First-principles data

Compound, Symmetry, System, Method, Remark, CBM effective mass [m_e]
NiWO4, P2/c, +0.75% uniaxial strain along [001], PBEsol+U, -, 1.16
Ti3Se2O4, C2, -, PBE, doubtful, 1.41
LuYAl2O6, Pmma, "Pmma ordering, 67% unlike pairs", PBE, -, 0.79
In3GaSe2S2, P3m1, -1.5% biaxial strain in the (0001) plane, r²SCAN+D3(BJ), -, 0.16